PBEsol predicts that TiGeO4 [#119] (ε_biax = +2.4% in the (001) plane) has an out-of-plane strain ε⊥ for the (001) orientation of -2.588 %.
r²SCAN gives ordered ZnS0.5Se0.5 [#115] (ε_biax = +1.6% in the (001) plane) an out-of-plane strain ε⊥ for the (001) orientation of -1.934 %.
r²SCAN gives Co2RuSi2 [#139] (ε_biax = -1% in the (001) plane) an out-of-plane strain ε⊥ for the (001) orientation of 1.216 %.
r²SCAN predicts that TaIr2Cu [#139] (ε_biax = -0.8% in the (001) plane) has an out-of-plane strain ε⊥ for the (001) orientation of 1.130 %.
r²SCAN gives ordered InP0.2As0.8 [#119] (ε_biax = -1.2% in the (001) plane) an out-of-plane strain ε⊥ for the (001) orientation of 1.296 %.
r²SCAN gives SnSi6C [#111] (ε_biax = -1.2% in the (001) plane) an out-of-plane strain ε⊥ for the (001) orientation of 0.978 %.
HSE06 gives Sc2GaN3 [I4/mmm] (+2% biaxial strain in the (001) plane) an out-of-plane strain ε⊥ for the (001) orientation of -1.477 %.
HSE06 predicts that MgNiO2 [I41/amd] (+2% biaxial strain in the (001) plane) (remark: not the ground state) has an out-of-plane strain ε⊥ for the (001) orientation of -1.221 %.